First-principles data

At the DFT (r2SCAN) level, N on O's site in amorphous InGaZnO4 of low density (5.53 g/cm³) (at an O site originally bonded to Zn at 2.07 Å, In at 2.09 Å, In at 2.15 Å, Zn at 2.17 Å) (remark: a learned potential made the glass; not checked against measurements, and a related check on crystals missed; one site in one model) shows a V_O filling energy per ½N₂ (charge 0 vacant, -1 occupied, ε_F at the CBM, negative if energy is released) of 0.84 eV and a V_O filling energy per ½N₂ (charge +2 vacant, -1 occupied, ε_F at the CBM, negative if energy is released) of 1.12 eV.